formula & space group & case & functional & average volume per atom [A^3/atom] \\
\hline
Cr2AlNbSe6 & R3 & (0001) biaxial strain, ε = +1.5% & GGA-PBEsol & 19.9 \\
GdMn4In8 & I4/mmm & - & PBE+U & 20.9 \\
ordered PbSe0.75Te0.25 & C2/m & - & GGA-PBEsol & 29.6 \\
ordered Mg0.5Zn0.5Al2O4 & F-43m & uniaxially strained by -3% along [001] & rigid-ion Morse (force field) & 9.3 \\